Simulation summary

Crystal  Space group  Functional  Mean distance from the Bi site to its 12 nearest neighbours [Å]
Ag7Bi3  C2/m  r2SCAN  3.137